Calculated properties

Formula & Case & Method & Remark & O K-edge XAS onset shift vs. the same atom in the defect-free structure [eV] & O K-edge absorption centroid shift relative to the same atom without the defect [eV] \\
\hline
low-density a-InGaZnO$_{4}$ model with ρ = 4.75 g·cm⁻³ & O atom (neighbours Zn at 2.05 Å (which has 4 O), In at 2.17 Å (5 O), In at 2.19 Å (3 O), In at 2.30 Å (6 O); 2.94 Å from the defect) at an O vacancy (charge 0; the missing O was bonded to 2 In and 1 Zn; nearest metals In at 1.8 Å, Zn at 2.2 Å, In at 2.5 Å, Ga at 3.3 Å and In at 3.6 Å) & r2SCAN with half a core hole & such values missed their lab check; a learned potential made the glass; includes a lasting rearrangement of the glass & -0.47 & -0.17 \\